Simulation summary

DFT-LDA run on monoclinic Sn3VSSe7 (Cm), two-dimensional crystal, 1L nanosheet finished: electron work function = 5.74 eV
HSE06 hybrid DFT run on tetragonal PdPt8 (I4/mmm), (110) surface plane, 17.6 Å thick film finished: electron work function = 5.75 eV